r2SCAN+D4 gives the point defect Ba_K in K2Na2ThO4 (C2/m) (on 1 of 6 sublattice sites) a ΔE_sub of -0.91 eV.

DFT-r2SCAN predicts that a (100)-oriented surface of MgZr2In (I4/mmm) (film thickness 8.7 Å) has a density of states within about 0.2 eV of the Fermi energy of 0.985 states/eV per atom.

DFT (LDA) predicts that a (100)-oriented surface of yttrium selenide fluoride (YSeF) (P4/nmm) (film thickness 11.5 Å) has a theoretical min. direct gap of 1.526 eV.

MACE-MPA-0 (machine-learned potential) gives the neutral point defect V_W in ordered TaW0.5Mo0.5 (F-43m) (32-atom supercell, elemental reference states) a defect formation enthalpy ΔHf of 3.81 eV.